Calculated properties

Calculations on CsPbAs [R3m] with DD-RSH-CAM yield a calculated bandgap of 0.9 eV.

With r2SCAN meta-GGA, we obtain for Sc3InSe3S3 [R3] (1 + 1 superlattice) a conduction-band effective mass of 0.80 m0.

With EAM (force field), we obtain for Co3Pt [Pmmn] an isotropic shear modulus μ (Hill approximation) of 59.74 GPa, a Young's modulus (Voigt–Reuss–Hill average) of 164.1 GPa, a ν (Hill average) of 0.373, a longitudinal acoustic velocity (polycrystalline average) of 4.737 km s⁻¹, a polycrystalline transverse sound velocity of 2.130 km s⁻¹ and an elastic-constant Debye temperature TD of 314.9 K.

With mBEEF, we obtain for IrIn4 [Fmmm] a density of states within about 0.4 eV of the Fermi energy of 0.562 states/eV per atom.